Calculated properties

Ba1 Se1 Sr3 Te3 (Amm2, no. 38) / HSE06 / ΔH<sub>f</sub>: -2.03 eV per atom
Ni3 Rh1 Ta2 (Amm2, no. 38) / optPBE-vdW / average volume per atom: 14.0 Å3/atom